Simulation summary

monoclinic LiRbS3Zr (P2_1/m, monoclinic)
functional: r2SCAN shifted to the HSE06 gap
n(589 nm) at 20° from the a axis: 2.28
n(589 nm) at 40° from c: 2.50
refractive index nb at 589 nm: 2.62

tetragonal Ru5Si4Ta (P4/mmm, tetragonal)
functional: DFT-r2SCAN
elastic stiffness constant C11: 505 GPa
elastic stiffness constant C12: 150 GPa
elastic stiffness constant C13: 180 GPa
elastic stiffness constant C33: 456 GPa
elastic stiffness constant C44: 70.6 GPa
elastic stiffness constant C66: 74.8 GPa

NaLa2TaO6 (P21/c)
functional: r2SCAN shifted to the HSE06 gap
long-wavelength limit of the optical refractive index n∞: 2.00
high-frequency dielectric constant ε∞: 3.98
refractive index at 589 nm: 2.03
long-wavelength birefringence: 0.046
birefringence at 589 nm: 0.049
Abbe coefficient: 40

Ta2NbGe (Cmcm)
functional: DFT-r2SCAN
unsigned quadrupole coupling constant (QCC) of Nb: 35.2 MHz
highest pure quadrupole resonance frequency of niobium: 5.87 MHz
Vzz at the Ge nucleus: -3.28 ×10²¹ V/m²
germanium electric field gradient (EFG) asymmetry parameter: 0.92
unsigned quadrupole coupling constant (QCC) of Ge: 15.6 MHz
highest pure quadrupole resonance frequency of germanium: 2.40 MHz